HSE06 hybrid DFT run on tetragonal YAuCuSi2(100) surface (I-4m2, no. 119), 6.1 Å thick finished: work function = 4.28 eV